Computed values

- Ti-Ta-Pd compound Ti4TaPd3 (space group P4/mmm, no. 123): PBEsol DOS within ~0.2 eV of EF 1.153 states/eV per atom, arithmetic mean of the Voigt and Reuss shear moduli 46.09 GPa, VRH Young's modulus 126.7 GPa, elastic modulus C11 243.4 GPa, elastic modulus C12 86.44 GPa, elastic modulus C13 164.3 GPa
- BaInGa3 (space group I-4m2), +3% biaxial strain in the (001) plane, other dimensions held: PBEsol (remark: without LO-TO splitting) highest optical phonon frequency at Γ 186 cm⁻¹
- Co4Nb2Ta2Si3Ge (space group I-42m, no. 121): PET-OMat-S (machine-learned potential) enthalpy of formation -0.57 eV/atom
- PbAtI (space group Cm): rVV10 enthalpy of formation -0.84 eV/atom
- Ca-Zn-Al compound CaZnAl2 (space group R-3m, no. 166): PET-OMAD-S (machine-learned potential) minimum optical phonon frequency ω_min at the Γ point (imaginary modes negative) 48.15 cm⁻¹
- Ta4Pd5Au (space group Cmmm): HSE06 enthalpy of formation -0.33 eV/atom
- HfAl5 (space group Cmmm): r²SCAN-L enthalpy of formation -0.21 eV/atom
- cesium lithium cadmium sulfide (CsLiCdS2) (space group I-4m2, no. 119): PBEsol+D3(BJ) me* 0.25 m0
- Ti-Ta-W-Cu compound TiTaWCu (space group F-43m, no. 216): r2SCAN enthalpy of formation 0.04 eV/atom
- Zn2Be3S3Se2 (space group R3m, no. 160): PBEsol enthalpy of formation -0.82 eV/atom
- In4Sb3Bi (space group P-43m, no. 215): MACE-MPA-0 (machine-learned potential) minimum optical phonon frequency ω_min at the Γ point (imaginary modes negative) 37.37 cm⁻¹
- barium nickel phosphide (BaNi2P2) (space group I4/mmm, no. 139), +1.2% biaxial strain in the (001) plane: PBEsol calculated bandgap energy 0.00 eV [measured: unstrained BaNi2P2 (122 type, I4/mmm): band gap 0 eV (a metal, no gap)]